DFT results

Si24.2Ca18.2O39.8N17.9 glass | r2SCAN+rVV10 (remark: a learned potential made the glass) | mean Born charge (Ca): 2.38 e | mean Born charge (N): -2.23 e | mean Born charge (O): -1.91 e | mean Born charge (Si): 3.02 e
arsenic-tellurium-selenium glass (38 at.% As, 26 at.% Te and 36 at.% Se) | r2SCAN+rVV10 (remark: a learned potential made the glass) | mean Born charge (As): 1.45 e | mean Born charge (Se): -1.32 e | mean Born charge (Te): -0.38 e
amorphous Si78B22 oxynitride with 16% N | r2SCAN+rVV10 (remark: a learned potential made the glass) | mean Born charge (B): 2.12 e | mean Born charge (N): -1.97 e | mean Born charge (O): -1.68 e | mean Born charge (Si): 3.24 e
amorphous Si46N33H21 at 2.543 g/cm³ | r2SCAN+rVV10 (remark: a learned potential made the glass) | mean Born charge (H): -0.50 e | mean Born charge (N): -2.79 e | mean Born charge (Si): 2.23 e